First-principles data

CuPdScSn (110) (F-43m), film thickness 4.5 Å
functional: HSEsol
density of states N(E) averaged over approximately E$_F$ ± 0.2 eV: 0.351 states/eV per atom

InNY$_2$ (001) (Cmcm), film thickness 4.8 Å
functional: HSE
density of states N(E) averaged over approximately E$_F$ ± 0.2 eV: 0.371 states/eV per atom

Al$_2$Sc (10-10) (P6$_3$/mmc), film thickness 13.8 Å
functional: optB88-vdW
density of states N(E) averaged over approximately E$_F$ ± 0.2 eV: 0.729 states/eV per atom

HfSiTi (P4/nmm)
functional: r²SCAN+SOC
density of states N(E) averaged over approximately E$_F$ ± 0.2 eV: 0.777 states/eV per atom